With B3LYP-D4/C-PCM, we obtain for the intermediate in the aqueous cleavage of the Hf-O bond of Hf(OH)3-OZr(OH)3 (a cluster model of doped or mixed HfO2) by F⁻ (3 further explicit waters, etchant at 1 mol/L, a path on which the metal first binds the new group; at this point: with the bond whole and a new group other than water on the metal) a r(Hf–O_leaving) of 2.179 Å, a new Hf–F bond length of 2.036 Å and an entering group–reaction centre–leaving group bond angle of 87 degrees.
With RPBE on r²SCAN geometries, we obtain for dissolved Pt in MoP in P-6m2 (rich limits set by the pure elements or spontaneous vacancies, ignoring other compounds) (remark: not checked against measurements) an equilibrium interstitial diffusion activation energy Q in the Mo-rich limit, measured from its lowest-energy site of 5.53 eV and an equilibrium interstitial diffusion activation energy Q in the P-rich limit, measured from its lowest-energy site of 6.35 eV.
Calculations on a 5-layer stack of InSe in AbbA BccB CaaC BccB CaaC stacking (sites lettered from the bottom, anions in capitals) with optB86b-vdW (remark: not checked against measurements; sensitive to the choice of valence shells) yield a layer-layer binding energy per vdW interface of 18.84 meV Å⁻².
With r²SCAN, we obtain for an extra B atom in amorphous TaB2 (relaxed from the largest voids, mean over sites) (remark: a learned potential made the glass) a Bader charge of B at its equilibrium site of -0.52 e, a Bader volume of B at rest of 8.2 Å3, a m_B at the local minimum of 0 Bohr magnetons and a relaxed NN distance around B of 1.71 Å.
Calculations on a C adatom with one dangling bond and three Si back-bonds, positioned over a second-layer C, near the 4H-SiC/SiO2 interface on the polar faces (0.5 Å into the amorphous SiO2 from interface 1, the Si face, (0001), of 4H-SiC against SiO2, total charge +1, reaction: among the atoms of C-H + H on an anion, a step that breaks C-H and C-H and forms C-C, Si-C and H-H) with r²SCAN (remark: one path at one site in one model; the same calculation in HSE06 missed its lab check) yield an energy of reaction (final minus initial state) of 2.01 eV.
With HSE06 on r²SCAN geometries, we obtain for an In atom (bonded to 6 O; 3.34 Å from the defect) at interstitial H (charge -1; as a hydroxyl; nearest metals In at 2.5 Å, In at 2.6 Å, In at 2.8 Å, In at 3.0 Å and In at 3.3 Å) in amorphous In-Ga-O with In:Ga = 3:1 (remark: such values missed their lab check, which had only other elements; a learned potential made the glass; it may ionize in a larger cell; metals trap two of the electrons, and in HSE06 such forms are almost never as stable as charge +1) a ¹¹⁵In C_Q of 122 MHz.
With PBEsol on HSE06 geometries, we obtain for Zr-site Mg adjacent to O-site N (MgZr–NO) in monoclinic ZrO2 (charge 0, spin 1/2, on the O site with 3 Zr at a mean 2.09 Å, about C1 symmetry, nucleus: O with 3 Zr at 2.03 to 2.14 Å, 2.67 Å from the atom with the most spin) a ¹⁷O isotropic hyperfine coupling constant of -10.8 MHz, an A_dip(¹⁷O) (A∥ = A_iso + 2A_dip) of -6.97 MHz, a ¹⁷O NQCC of -0.47 MHz and an atomic spin population (Voronoi partitioning) of 0.045 electrons.
With r²SCAN molecular dynamics, we obtain for the recoil ejection of HF from the surface of α-cristobalite SiO2(101) with 4.9 single silanols per nm² after addition of 3.7 HF per nm² (kick along the outward normal to the group HF as a whole, which has no covalent bonds to the surface and whose F lies 0.45 Å below the highest atom, 1.63 nm² cell at 0 K, one trajectory after a recoil of 1.359 eV, the departing fragment being the kicked atoms with any ligands that hung on them, less any that have broken away) (remark: may be off, as the trajectory didn't conserve energy well) an elevation gain of the departing fragment at 14.8 fs of 0.53 Å, an elevation gain of the departing fragment at 28.3 fs of 1.00 Å, an elevation gain of the departing fragment at 43.3 fs of 1.51 Å, an elevation gain of the departing fragment at 59.8 fs of 2.02 Å, an elevation gain of the departing fragment at 79.3 fs of 2.54 Å and an elevation gain of the departing fragment at 101.8 fs of 3.02 Å.
Calculations on the gas-phase reaction Mo(thd)3 + NH3 → Mo(NH2)(thd)2 + Hthd (thd: 2,2,6,6-tetramethyl-3,5-heptanedionato) with transition-state theory on r²SCAN-D4//ωB97M-V (remark: not checked against measurements; the saddle lies below the separated products; a lower saddle may have been missed; the barrier from the reactants' complex may be much higher) yield a base-10 logarithm of the per-molecule reaction rate in s⁻¹ at 200 °C and p(co-reactant) = 100 Pa of -17.1, a base-10 logarithm of the per-molecule reaction rate in s⁻¹ at 300 °C and p(co-reactant) = 100 Pa of -14.0 and a base-10 logarithm of the per-molecule reaction rate in s⁻¹ at 400 °C and p(co-reactant) = 100 Pa of -11.8.
With HSE06 on r²SCAN geometries, we obtain for V interstitial at the perfect 60° dislocation in cubic Si in Fd-3m (Burgers vector 1/2⟨110⟩, line along ⟨110⟩, glide plane (111), core structure: glide set, with a 5/7 ring and its core atoms paired along the line, one defect per 15.4 Å of line) (remark: the same calculation in r2SCAN missed its lab check) a dislocation binding energy of the defect with charge +1, positive if attractive of 0.32 eV and a dislocation binding energy of the defect with charge +2, positive if attractive of 0.31 eV.
With PBEsol on HSE06 geometries, we obtain for Li on Ga's site in β-Ga2O3 in C2/m (charge 0, spin 1, on the Ga site with 4 O at a mean 1.84 Å, about C1 symmetry, nucleus: Ga with 6 O at 1.92 to 2.08 Å, 4.41 Å from the atom with the most spin) (remark: the isotropic part lacks core polarization) a ⁶⁹Ga isotropic hyperfine coupling of -28.1 MHz and a Ga-69 dipolar hyperfine constant A_dip (A∥ = A_iso + 2A_dip) of 0.22 MHz.
Calculations on Au diffusing interstitially in hexagonal Ti2AlN in P63/mmc with RPBE on r²SCAN geometries (remark: not checked against measurements) yield a migration energy in the (001) plane of 0.13 eV and a solution energy at the highest saddle point, relative to bulk Au of 1.61 eV.
Calculations on a free-standing 1.06 nm thick (100) film of TiN in Fm-3m (5 atomic layers, with 5.6 H atoms/nm² adsorbed in an ordered layer on the top face) with RPBE on rescaled r²SCAN geometries (remark: not checked against measurements) yield a surface binding energy per adsorbed H atom with respect to ½ H2 (negative if favourable, not ZPE-corrected) of 0.60 eV.
With r²SCAN, we obtain for an O atom (bonded to 3 Ga; 3.29 Å from the defect) at interstitial H (charge +1; as a hydroxyl; nearest metals Ga at 2.5 Å, Ga at 2.6 Å, In at 2.8 Å, Ga at 2.8 Å and In at 2.9 Å) in amorphous In-Ga-O with In:Ga = 1:5 (remark: such values missed their lab check; a learned potential made the glass) a C_Q(¹⁷O) of 5.48 MHz and a η_Q of 0.53.
With r²SCAN, we obtain for Ge-site Sc (ScGe) in rutile GeO2 (charge -1) a mean Bader charge per atom for 6 O atoms lying 2.0 Å from the defect center of -1.31 e, a mean Bader charge per atom for 2 Ge atoms lying 2.9 Å from the defect center of 2.59 e, a mean Bader charge per atom for 4 O atoms lying 3.3 Å from the defect center of -1.30 e and a mean Bader charge per atom for 3 Ge atoms lying 3.4 Å from the defect center of 2.58 e.
Calculations on the aqueous cleavage of the Si-B bond of Si(OH)3-BH3⁻ (a cluster model of boron-doped silicon) by F⁻ (3 further explicit waters, etchant at 1 mol/L, a second alternative to the lowest path found, dissociative path) with PBE0-D3(BJ)/SMD//B3LYP-D4 (remark: this method missed its lab check; continuum solvation is poor at so high a charge) yield an effective activation Gibbs energy at 25 °C (maximum rise above the lowest preceding minimum, reactants included) of 144.9 kJ mol⁻¹.
With r²SCAN-D4/SMD//B3LYP-D4, we obtain for the wet-etch step in which aqueous H3PO4 breaks the Sn-O bond of Sn(OH)3-OZn(OH)(H2O)2 (cluster model of an IGZO- or ITO-type oxide of In, Ga, Zn or Sn) (3 further explicit waters, etchant at 1 mol/L, a path on which the metal first binds the new group) (remark: this method missed its lab check; the change with temperature is unreliable; the metal has fewer neighbors than in many solids, so may react far more easily than its film; the metal may hold too few waters; ωB97M-V's barriers on metals are below measured ones; forms with a further bridge, which can be much lower, were left out) a base-10 logarithm of the per-bond Eyring rate in s⁻¹ at 80 °C and an etchant concentration of 1 mol L⁻¹ of 6.0 and a base-10 logarithm of the per-bond Eyring rate in s⁻¹ at 160 °C and an etchant concentration of 1 mol L⁻¹ of 7.4.
Calculations on Hf-site Al adjacent to the H interstitial (Al_Hf–H_i) in orthorhombic HfO2 in Pca21 (charge -1, spin 1/2, about C1 symmetry, nucleus: Hf with 7 O at 2.05 to 2.44 Å, with the most spin) with HSE06 (remark: hardly checked against measurements for such a metal; this charge is never the stable one; the electron may be partly the host's own; the orbital term is left out, and may be large; the isotropic part lacks core polarization) yield an A_iso(¹⁷⁷Hf) of -4.55 MHz and a ¹⁷⁷Hf anisotropic hyperfine parameter b (A∥ = a + 2b) of 6.37 MHz.
With RPBE on rescaled rev-vdW-DF2 geometries, we obtain for a single Zr-for-Si substitution 0.6 Å under the mixed Co–Si termination of CoSi(100) (remark: the same calculation in rev-vdW-DF2 missed its lab check on pure metals) a segregation energy ΔE_seg referenced to a like site 4.4 Å beneath the surface (negative values favour this site) of -1.04 eV.
With r²SCAN, we obtain for Sc at the Σ17 (410) symmetric tilt grain boundary ([001] tilt axis) in fcc Cu (substituting for Cu 2.7 Å from the boundary plane, one solute atom per 0.79 nm²) (remark: this method missed its lab check) an impurity segregation energy with respect to the substitutional position in bulk Cu (negative = attractive) of -0.26 eV.
Calculations on Bi-site W (WBi) in rhombohedral Bi2Te3 with DD-RSH-CAM (remark: a charge may not be stable; this method missed its lab check) yield a max. stable charge state q of 1 e and a lowest value of q among the stable charge states of 0.00 e.
Calculations on Zr-doped Σ7 (321)[-111] symmetric tilt grain boundary in fcc Rh (substituting on the most open Rh site, one solute atom per 0.81 nm²) with r²SCAN (remark: this method missed its lab check) yield an impurity segregation energy with respect to the substitutional position in bulk Rh (negative = attractive) of -0.40 eV.
With RPBE on rescaled r²SCAN geometries, we obtain for a freestanding 3.07 nm thick membrane with (111) surface orientation, made of cubic Al3Sc in Pm-3m (13 atomic layers, with 3.5 O atoms/nm² adsorbed in an ordered layer on the top face, 300 K, current along [10-1]) (remark: not checked against measurements) a conductance per unit width in the ballistic limit of 14.2 G₀/nm, an area-specific ballistic conductance G_bal/A of 0.355 ×10¹⁵ S/m², a ballistic G/A as a fraction of the bulk value of 0.632, a (σ/τ)/(σ/τ)_bulk at equal constant τ of 0.425 and a ballistic conductance normalized to the clean-film value in the same crystallographic direction of 0.943.
Calculations on the CHCHC* fragmentation step giving CHC* + CH* on an Ir(100) slab with RPBE//rev-vdW-DF2 (remark: not checked against measurements) yield a reaction energy for separately adsorbed reactants and products of -0.76 eV.
With r²SCAN on HSE06 geometries, we obtain for Cu on Ga's site in zinc-blende GaP in F-43m (charge -1, spin 1/2, about C1 symmetry, nucleus: P with 1 Cu at 2.29 Å and 3 Ga at 2.33 to 2.36 Å, 2.29 Å from the atom with the most spin) an atomic spin population (Voronoi partitioning) of 0.098 electrons.
Calculations on a neutral Al atom on Ge's site in H-terminated Ge(111) (1.25 nm² cell) with r²SCAN+rVV10 (remark: this method missed its lab check) yield a segregation energy from layer 8 to the surface layer, negative if favorable of 0.12 eV, an energy of the substituent in layer 2 relative to layer 8 (negative if favourable) of 0.07 eV, an E_seg(8→3) (negative = favourable) of 0.02 eV, a segregation energy from the eighth atomic layer to the fourth atomic layer (negative if favourable) of 0.03 eV and an E_seg(8→1) with the site's H desorbed as ½ H2 (negative = favourable) of 0.39 eV.
Calculations on decohesion between adjacent (111) planes in cubic CuBe in Pm-3m (cut between atomic planes 0.77 Å apart, with Cu outermost on one side and Be on the other) with r²SCAN yield a normal traction T_n at rigid opening δ = 0.15 Å of 15.5 GPa, a normal traction T_n at rigid opening δ = 0.3 Å of 23.7 GPa, a normal traction T_n at rigid opening δ = 0.45 Å of 27.6 GPa, a normal traction T_n at rigid opening δ = 0.6 Å of 28.8 GPa, a normal traction T_n at rigid opening δ = 0.8 Å of 28.1 GPa and a normal traction T_n at rigid opening δ = 1.05 Å of 25.1 GPa.
Calculations on the reaction Mo(CH3NCH2)* → Mo* + CH3NCH2* on Si-terminated Mo5Si3(110) with RPBE//rev-vdW-DF2 (remark: this method puts whole depositions too far uphill) yield a reaction energy for separately adsorbed reactants and products of 0.03 eV.
With r²SCAN, we obtain for dissolved Sn in Ta2C in P-3m1 (rich limits set by the pure elements or spontaneous vacancies, ignoring other compounds) (remark: this method missed its lab check) a Ta-rich equilibrium activation enthalpy of diffusion via V_Ta, with its most stable site as the zero of energy of 8.53 eV and an equilibrium activation energy for diffusion by the Ta vacancy mechanism, relative to its most stable site (C-rich limit) of 7.43 eV.
With r²SCAN+rVV10//rev-vdW-DF2, we obtain for CH3N(CH2)CH2 adsorbed on the Al/Cu-terminated (001) surface of η2-CuAl, indexed with b < c < a (remark: the same calculation in rev-vdW-DF2 missed its lab check) a formation energy taking CH4(g), NH3(g) and H2(g) as reference states of 2.12 eV.
Calculations on a surface Pt atom (bonded to H and 9 Pt, and to As of the adsorbate; 0.1 Å above the adsorbate-free surface's top heavy atom) beside reacted AsH3 (split into As (on Pt) and 3 × H (on Pt)) on clean Pt(111) surface (coverage 0.94 per nm²) with PBEsol ΔSCF on r²SCAN+rVV10 geometries (remark: its lab check passed, but had no case like this; other products may be lower) yield a Pt 4f7/2 binding energy (referenced to the Fermi level, calibrated to one measured line) of 71.38 eV and a ΔBE(Pt 4f7/2) vs. the substrate peak of 0.32 eV.
Calculations on the surface reaction Al(CH3)3Cl_ads → Al(CH3)3_ads + Cl_ads on single-crystal W(110) with optB88-vdW//rev-vdW-DF2 (remark: the same calculation in rev-vdW-DF2 missed its lab check; a bond is so stretched that an adsorbate may be little more than its pieces; only an estimate, as no saddle converged; further bonds break past the saddle) yield an activation energy from the adsorbed reactant of 0.23 eV.